Li3IrO4 in P-1, no. 2 | MS0 | calculated widest gap in the density of states around EF 0.648 eV | calculated ε(lowest unoccupied) − ε(highest occupied) 0.648 eV
Ti4SnC2Se in P-6m2 | PET-OMat-S (machine-learned potential) | frequency of the lowest Γ-point optical mode (negative values denote imaginary frequencies) 85.25 1/cm
Ti4Nb2CN5 in C2/m, no. 12 | DFT-PBEsol | ΔEf -1.56 eV per atom
WMo in Fd-3m, (111) surface, 14.5 Å film | DFT-HSE06 | density of states within about 0.2 eV of the Fermi energy 0.338 states/eV per atom
TaMoN in P4/nmm, no. 129, Li_Mo defect, Li doping level: 25% | DFT-HSE06 | density of states within about 0.4 eV of the Fermi energy 0.291 states/eV per atom
InRhF6 in C2/m, no. 12, isolated sheet, layer count 1 | r2SCAN+D3(BJ) | electron affinity (EA) 5.45 eV
Ta6MoC7 in C2/m, no. 12, Hf_Ta defect (site 1 of 3), 1/18 substitution | DFT-r2SCAN (remark: doubtful) | ΔE_sub -0.91 eV
MnFe14Ga in Cmmm, neutral Fe vacancy (site 6 of 6), 32-atom cell | DFT-PBEsol | density of states within about 0.4 eV of the Fermi energy 1.061 states/eV per atom | spin polarization P close to the Fermi level 22.84 % | total spin magnetic moment of the cell 59.57 μB | highest spin moment of any atom 2.378 μB
HfAuIn (110) surface in I4/mmm, no. 139, thickness t = 9.5 Å | r2SCAN+SOC | work function φ 4.44 eV
Ir2RhCo4Ni in P4/mmm, neutral Rh-on-Ni antisite, 32-atom cell, from the pure elements | DFT-PBEsol | defect formation energy -0.09 eV
VWPd in P4/nmm | vdW-DF2 | density of states within about 0.4 eV of the Fermi energy 0.774 states/eV per atom
CsTe4 in P21/c, Cl substituting for Te (site 3 of 4), 1 in 32 | DFT-r2SCAN (remark: doubtful: the result may have an error that comes from the set-up or the analysis) | mean distance between the dopant and its 5 nearest neighbours 3.418 Å